{"formula": "Cd2 Tm1", "sg": "P6/mmm", "xc": "r²SCAN", "absorption cross section per particle volume (C_abs/V) for a small sphere immersed in water, 400 to 700 nm [μm²/μm³]": 22, "absorption cross section per particle volume (C_abs/V) for a small sphere immersed in water, 700 to 1350 nm [μm²/μm³]": 6.3}
{"formula": "Ba3 In4 Sr2", "sg": "P3̄m1", "xc": "r²SCAN", "absorption cross section per particle volume (C_abs/V) for a small sphere immersed in water, 400 to 700 nm [μm²/μm³]": 28, "absorption cross section per particle volume (C_abs/V) for a small sphere immersed in water, 700 to 1350 nm [μm²/μm³]": 6.5}
{"formula": "Hf3 Ni1 Sn2 Zr3", "sg": "P6̄2m", "xc": "r²SCAN", "absorption cross section per particle volume (C_abs/V) for a small sphere immersed in water, 400 to 700 nm [μm²/μm³]": 16, "absorption cross section per particle volume (C_abs/V) for a small sphere immersed in water, 700 to 1350 nm [μm²/μm³]": 5.2}
{"formula": "Hf4ZnC2P", "sg": "P-6m2", "xc": "r²SCAN", "absorption cross section per particle volume (C_abs/V) for a small sphere immersed in water, 400 to 700 nm [μm²/μm³]": 15, "absorption cross section per particle volume (C_abs/V) for a small sphere immersed in water, 700 to 1350 nm [μm²/μm³]": 9.0}